DFT results

vdW-DF2 predicts that a Se-on-S substitution (next to 3 Re) in rhombohedral Re$_3$SnS$_4$Te$_4$ (space group R3m) (substitution level 1/16) (remark: doubtful: it includes the strain energy of another functional's geometry) has a substitution energy of 0.5 eV.
PBEsol gives a Cl-on-S substitution (site 2 of 2) in triclinic Sc$_6$Ge$_2$PS$_3$ (space group P$\bar{1}$) (substitution level 1/9) a substitution energy of 1.0 eV.
r²SCAN+rVV10 predicts that a Pb-on-Ag substitution in tetragonal AgCuGa$_4$ (space group P4/mmm) (substitution level 1/4) has a substitution energy of 0.7 eV.
PBEsol predicts that a Pt-on-Pd substitution (next to 2 Cr, 8 Pd and 2 Zn) in orthorhombic CrPd$_6$Zn (space group Pmmm) (substitution level 1/24) has a substitution energy of -0.2 eV.
r²SCAN gives a Cr-on-Ti substitution in tetragonal ZrTi$_2$Pt$_9$ (space group P4/mmm) (substitution level 1/4) a substitution energy of 2.0 eV.
r²SCAN predicts that a Cd-on-Hg substitution in tetragonal AgHg$_2$TlS$_4$ (space group I$\bar{4}$2m) (substitution level 1/8) has a substitution energy of -1.2 eV.
HSE06 predicts that an Ag-on-Pd substitution (site 1 of 4) in tetragonal Hf$_2$Pd$_9$Sn (space group P4/mmm) (substitution level 1/18) (remark: doubtful: it includes the strain energy of another functional's geometry) has a substitution energy of 1.3 eV.
r²SCAN+D4 predicts that Te substituting for I in Sr4AuN2I (space group R-3m) (1 in 4) (remark: doubtful: it includes the strain energy of another functional's geometry) has a substitution energy of 1.8 eV.
MACE-MPA-0 (machine-learned potential) predicts that a vanadium-on-Ti substitution in cubic TiW$_2$ (space group Fd$\bar{3}$m) (substitution level 1/8) has a substitution energy of 0.9 eV.
MS-B86bl predicts that an As-on-N substitution in orthorhombic ZnAlNO (space group Pca2$_1$) (substitution level 1/8) (remark: doubtful: it includes the strain energy of another functional's geometry) has a substitution energy of 3.4 eV.
HSE06 predicts that a Cr-on-Mo substitution (site 1 of 2) in tetragonal Nb$_4$WMo$_3$ (space group P4/mmm) (substitution level 1/12) has a substitution energy of 1.6 eV.
HSE06 gives Au substituting for Sn (site 2 of 4) in Pb2Sn4Se5Te (space group P3m1) (1 in 12) (remark: doubtful: the cells may differ in a second way, such as a distortion that only some of them made, so their differences needn't come from the stated change) a substitution energy of 1.2 eV.
HSE06 predicts that a S-on-F substitution in scheelite-type LiBiF$_4$ (substitution level 1/16) has a substitution energy of 5.3 eV.
r²SCAN gives Nb substituting for Hf in CaY2HfP4 (space group P2/m) (1 in 4) a substitution energy of 1.7 eV.
PBEsol predicts that a Co-on-Fe substitution in hexagonal Zr$_5$FeSb$_3$ (space group P6$_3$/mcm) (substitution level 1/4) has a substitution energy of -0.4 eV.
MACE-MPA-0 (machine-learned potential) predicts that a Zn-on-Al substitution (next to 6 Al, 4 Fe and 4 Ni) in tetragonal Fe$_2$NiAl$_3$ (space group P4/mmm) (substitution level 1/12) has a substitution energy of 1.1 eV.